We ran r2SCAN meta-GGA on the TiRhSi (2 1 0) surface in #62 and found that its work function φ is 4.64 eV.
We ran r2SCAN+rVV10 on Sr4GeI4 in #12 and found that its a-axis lattice thermal conductivity at 300 K (r2SCAN, phonon BTE) is 0.76 W/m·K, its κ_ph(300 K) parallel to b from the Peierls–Boltzmann equation at the r²SCAN level is 1.57 W/m·K, its c-axis κ_lat at 300 K from first-principles Boltzmann transport (r²SCAN) is 1.10 W/m·K, its κ-weighted median phonon MFP (r2SCAN, BTE, 300 K) is 23.5 nm, its isotope-pure κ_ph at T = 300 K, averaged over directions (BTE, r2SCAN) is 1.21 W/m·K and its four-phonon (4ph) share of scattering among the phonons responsible for heat transport at 300 K from the Peierls–Boltzmann equation in r2SCAN is 9.9 %.